Calculated properties

1. Pb₃STe₂ [I4/mmm, No. 139], (100) surface, 8.9 Å film: LDA ionization energy 4.77 eV
2. SnGe₂Te₃ [Cm, No. 8], (010) surface, 4.2 Å film: GGA-PBE ionization energy 4.49 eV
3. In₃Ga₂AlP₆ [C2, No. 5], (100) surface, 18.0 Å film: GGA-PBE ionization energy 5.26 eV
4. SnF4 [I4/mmm], sheet, 2 layers: HSE06@PBE ionization energy 12.60 eV
5. tetragonal GeS₂ [I4̄2d, No. 122], (110) surface, 5.9 Å film: rev-vdW-DF2 ionization energy 6.32 eV
6. In2TeSe [Cm], sheet, 2 layers: r2SCAN+rVV10 (remark: doubtful) ionization energy 5.64 eV
7. wurtzite CdS, (101̄0) surface, 10.7 Å film: GGA-PBEsol ionization energy 5.93 eV; vs measured: CdS (P63mc): ionisation energy 7.21 eV
8. AgGaSeTe [P3m1, No. 156], (112̄0) surface, 3.8 Å film: GGA-PBEsol (remark: doubtful: the cells may differ in a second way, such as a distortion that only some of them made, so their differences needn't come from the stated change) ionization energy 5.70 eV
9. MoSeTe [P3̄m1, No. 164], two-dimensional structure, 1 layer: r²SCAN (remark: doubtful) ionization energy 4.90 eV
10. wurtzite InP [P63mc], (10-10) surface, 7.3 Å film: revPBE+D3(BJ) ionization energy 5.09 eV; vs measured: InP (F-43m): ionisation energy 5.75 eV
11. δ-GaSe [P6₃mc, No. 186], two-dimensional structure, 2 layers: r2SCAN+rVV10 ionization energy 5.70 eV; vs measured: GaSe (phase not stated): ionisation energy 5.4 eV
12. NiAs-type MgTe, (101̄0) surface, 18.3 Å film: LDA ionization energy 5.81 eV
13. KLaTi₂O₆ [I4̄2m, No. 121], (100) surface, 11.1 Å film: GGA-PBE ionization energy 5.94 eV
14. GeBi₂Te₄ [R3m, No. 160], two-dimensional structure, 1 layer: r2SCAN+rVV10 (remark: doubtful) ionization energy 5.39 eV
15. ordered GaAs₀.₄Sb₀.₆ [R3m, No. 160], (112̄0) surface, 4.2 Å film: GGA-PBEsol ionization energy 5.01 eV
16. α-Pb₃SO₆, two-dimensional structure, 1 layer: rev-vdW-DF2 ionization energy 6.19 eV